Calculated properties

Crystal & Space group & System & Method & Remark & Result \\
\hline
amorphous 1:1:4 indium-gallium-zinc oxide & - & O atom (bonded to 1 Ga and 3 Zn; 2.92 Å from the defect) at an O vacancy with one H 3.4 Å away (charge -1; as H on metal; the missing O was bonded to 1 Ga and 2 Zn; the metals nearest to the vacant site are Zn at 1.6 Å, Zn at 1.7 Å, Zn at 2.1 Å, Zn at 2.2 Å and Zn at 3.3 Å) & r²SCAN & not checked against measurements; a learned potential made the glass; it may ionize in a larger cell; metals trap two of the electrons, and in HSE06 such forms are almost never as stable as charge +1; includes a lasting rearrangement of the glass; without the cell's charged background, about 0.2 eV higher per unit of positive charge; with the core hole its sign may differ & initial-state contribution to the O 1s binding energy shift from the average over O atoms in the defect-free film 0.31 eV; defect-induced initial-state shift in the O 1s binding energy of the same atom 0.04 eV \\
clean TiN(100) slab & - & C atom (bonded to 3 H and Zn; one of 2 alike) of intact adsorbed ZnMe2, coverage 0.86 per nm² & PBEsol ΔSCF on r2SCAN+rVV10 geometries & its lab check passed, but had no case like this; the hole is probably overscreened in this small cell & C 1s BE (vs. EF, one-point calibration to experiment) 284.43 eV \\
tetragonal hafnium silicate & I41/amd & substitutional fluorine impurity at the oxygen site complexed with a substitutional fluorine impurity at the oxygen site (F_O–F_O), charge +1, spin 1/2, about C2 symmetry, nucleus: Hf with 8 O at 2.11 to 2.31 Å, 5.52 Å from the atom with the most spin, mean of 2 alike & PBEsol on HSE06 geometries & this charge is never the stable one; the isotropic part lacks core polarization & isotropic hyperfine coupling constant of ¹⁷⁷Hf 3.33 MHz; axial part (A∥ − A_iso)/2 of the ¹⁷⁷Hf hyperfine tensor 0.15 MHz \\
amorphous 3:2:1 indium-gallium-zinc oxide & - & Ga atom (bonded to 5 O; 2.93 Å from the defect) at interstitial H (charge +1; as a hydroxyl; nearest metals Ga at 2.5 Å, In at 2.6 Å, Ga at 2.6 Å, In at 2.7 Å and In at 2.8 Å) & HSE06 on r2SCAN geometries & such values missed their lab check; a learned potential made the glass & C_Q(⁷¹Ga) 19.8 MHz \\
ordered Hf0.5Zr0.5O2 & Pc & vacant oxygen site complexed with a substitutional silicon impurity at the hafnium site (Va_O–Si_Hf), polar orthorhombic phase, Hf and Zr in alternate (001) planes, charge +1, spin 1/2, on the O site with 2 Hf and 2 Zr at a mean 2.19 Å, about C1 symmetry, nucleus: Zr with 6 O at 2.04 to 2.26 Å, 3.49 Å from the atom with the most spin & r2SCAN on HSE06 geometries & this charge is never the stable one & net spin within the atom's Voronoi cell 0.230 electrons \\
C at the Σ5 (210)/[001] symmetric tilt GB in body-centred cubic W & - & one solute atom per 0.90 nm² & RPBE & the same calculation in r2SCAN missed its lab check & E_seg,min (from a bulk W interstitial site, negative if bound) -2.61 eV \\
a single Nb adatom at an A step (with a square microfacet) of Ru(0001) & - & - & RPBE & the same calculation in r2SCAN+rVV10 missed its lab check on metal adatoms & energy change on adsorbing a free atom at the step's foot (negative if bound) -7.155 eV \\
WBr3I2 + HI → WBr2I3 + HBr (gas-phase protonolysis) & - & - & ωB97M-V//ωB97X-D3(BJ) & - & Eckart tunnelling factor κ at 100 °C for the highest TS 1.2; Eckart tunnelling factor κ at 200 °C for the highest TS 1.1; Eckart tunnelling factor κ at 300 °C for the highest TS 1.1; Eckart tunnelling factor κ at 400 °C for the highest TS 1.1 \\
intermediate of the gas-phase ligand exchange Mo(N(CH3)2)4 + SiH2I2 → Mo(N(CH3)2)3I + SiH2IN(CH3)2 & - & singlet, with both the old and the new bonds & ωB97X-V & - & q_Hirshfeld (first reactant fragment) 0.27 e \\
fluorinated monoclinic HfO2(001) with 7.6 × 10¹⁴ bridging F atoms/cm² & - & surface Hf atom (bonded to 4 O and 2 F, and to F of the adsorbate; 1.1 Å below the adsorbate-free surface's top heavy atom) beside intact adsorbed CHF3, coverage 0.95 per nm² & r2SCAN on r2SCAN+rVV10 geometries & one of several forms of this termination; the surface is metastable, as it has a lower form & Bader atomic charge q(Hf) in the electronic ground state 2.66 e; Bader charge on Hf in the core-hole state, including the charge of the hole 2.84 e \\
monoclinic gallium oxide & - & substitutional magnesium impurity at the gallium site complexed with a substitutional fluorine impurity at the oxygen site (Mg_Ga–F_O), charge +1, spin 1/2, on the O site with 3 Ga at a mean 1.91 Å and the Ga site with 6 O at a mean 2.00 Å, about C1 symmetry, nucleus: O with 2 Ga at 1.92 to 2.11 Å and 1 Mg at 2.13 Å, with the most spin & HSE & - & oxygen-17 hyperfine interaction tensor eigenvalue closest to zero 75.3 MHz; ¹⁷O HFC principal value Aii (second largest in magnitude) 77.5 MHz; largest-magnitude principal value of the ¹⁷O hyperfine tensor -311 MHz; core contribution to the ¹⁷O Fermi contact term 110 MHz \\
INT3 of OH⁻ attack on the Si-N bond of the SiF3-NHCH3 cluster model of SiCN in aqueous solution & - & 3 further explicit waters, etchant at 1 mol/L, associative path; at this point: adduct & B3LYP-D4/C-PCM & - & Si(central)–N(leaving) bond length 2.014 angstrom; Si–O distance to the incoming group 1.594 angstrom; angle of the new bond relative to the bond to the leaving group 91 deg \\
the reaction MoF6* → MoF5* + F* on Mo(110) precovered with 3.6 CH3 per nm² & - & 1.12 nm² cell & rev-vdW-DF2 & the saddle is mainly another motion than the bond's breaking; further bonds break past the saddle & TS Mo···F distance (bond cleavage) 3.58 angstrom; abs(ν_imag) at the TS, rigid slab 25 cm⁻¹; transition-state net Bader charge of the adsorbate -1.59 e; ΔE_ZPE‡ for the forward reaction -0.01 eV \\
gaseous AuCl & - & name: gold monochloride & CCSD(T)//ωB97X-D3(BJ) & - & adiabatic electron affinity (AEA) 2.15 eV \\
α-cristobalite SiO2(101) surface with 4.9 single silanol groups per nm² & - & band of the bend of OH bonded to Si (mixed with the Si-O stretch of OH bonded to Si; the 4th highest in wavenumber of 4 such; one mode per cell) at the reacting site after the step O-Ru(C5H5)* + HCOOH → O-Ru(O2CH)* + CpH (earlier: RuCp2 binds at O-H and loses Cp as CpH), 1.6 nm² cell & r2SCAN+rVV10 & not checked against measurements; the product may have lower forms & per-cell infrared absorption intensity for light polarized normal to the surface 41 km/mol \\
cubic silver & Fm-3m & Ga_Ag at the 1/2⟨110⟩ edge dislocation, Burgers vector 1/2⟨110⟩, line along ⟨112⟩, glide plane (111), one defect per 9.9 Å of line & r2SCAN on PBEsol geometries & this method missed its lab check & defect–dislocation binding energy, positive for attraction 0.15 eV \\
reaction MoH2Cp2* → MoHCp2* + H* on Mo/Si-terminated tetragonal MoSi2(110) & - & - & optB88-vdW//rev-vdW-DF2 & the same calculation in rev-vdW-DF2 missed its lab check & activation barrier relative to the adsorbed reactant 0.34 eV; transition-state level on the energy profile, with the gas-phase reactant as zero -2.50 eV \\
inverse spinel zinc orthostannate & P4122 & substitutional arsenic impurity at the oxygen site (As_O), on the 8d site with 3 Zn + 1 Sn neighbours at a mean 2.04 Å & HSE & - & nearest-neighbour As–O distance, charge state +7 1.72 angstrom; As displacement from the ideal lattice site, charge state +7 2.52 angstrom; nearest-neighbour As–O distance, charge state +5 1.79 angstrom; As displacement from the ideal lattice site, charge state +5 2.07 angstrom; nearest-neighbour As–O distance, charge state +3 1.85 angstrom; As displacement from the ideal lattice site, charge state +3 1.20 angstrom \\
cadmium telluride & - & hydrogen interstitial defect complexed with a substitutional sodium impurity at the cadmium site (H_i–Na_Cd), charge 0, C3v symmetry, local vibrational mode: the 3rd highest of 4, 2-fold degenerate & PBEsol at r2SCAN's lattice & - & ω_harm (64-site cell, 1 k-point) 191 cm⁻¹ \\
tungsten substituting for gallium near the interface of amorphous Al2O3 on amorphous InGaZnO4 & - & 0.6 Å into the amorphous InGaZnO4 from interface 2, at a site bonded to 5 O & r²SCAN & one site in one model; not converged with the cell's size; an unsure charge correction & effective electron correlation energy, U_eff, of the defect in charge state +2 0.15 eV \\
cubic cobalt disilicide & Fm-3m & single additional Cu atom, having taken the site of one Co, which it pushed off & LAK + defect scattering theory & not checked against measurements; less reliable, as a host atom has left its site & dρ_0/dc (c → 0) 10.1 μΩ cm per at.% \\
amorphous gallium zinc oxide with an atomic Ga:Zn ratio of 5:1 & - & O atom (bonded to 3 Ga; 2.26 Å from the defect) at an O vacancy (charge +2; the missing O was bonded to 3 Ga; nearest metals Ga at 1.8 Å, Ga at 2.0 Å, Ga at 2.4 Å, Ga at 3.2 Å and Ga at 3.2 Å) & r²SCAN & not checked against measurements; a learned potential made the glass; without the cell's charged background, about 0.2 eV higher per unit of positive charge; with the core hole its sign may differ & initial-state contribution to the O 1s binding energy shift from the average over O atoms in the defect-free film -0.05 eV; defect-induced initial-state shift in the O 1s binding energy of the same atom 0.32 eV \\
4H-SiC(0001) surface with each topmost Si atom terminated by one H atom & - & etch step (*C)Si(OH)3 + H2O(g) → *CH + Si(OH)4(g) (H2O breaking the last Si-C back bond; once the site has reacted with 2 H2O), 0.98 nm² cell & rev-vdW-DF2//r2SCAN+rVV10 & r2SCAN+rVV10 missed its lab check on barriers; on the hexagonally stacked one of this polytype's two terraces & energy barrier from the adsorbed reactants to the transition state 1.49 eV; TS energy relative to isolated reactants 0.95 eV \\
tungsten substituting for gallium near the interface of amorphous HfO2 on amorphous InGa3Zn2O8 & - & 0.9 Å into the amorphous InGa3Zn2O8 from interface 2, at a site bonded to 4 O & HSE & one site in one model; one charge is only metastable; the glass itself may hold the carrier & thermodynamic transition level ε(+1/0) relative to the valence band maximum of amorphous InGa3Zn2O8 3.27 eV; separation between the amorphous InGa3Zn2O8 conduction-band edge and the +1/0 trap level, EC − Et -0.41 eV; thermodynamic transition level ε(+1/0) relative to the valence band maximum of amorphous HfO2 3.18 eV; separation between the amorphous HfO2 conduction-band edge and the +1/0 trap level, EC − Et 2.38 eV \\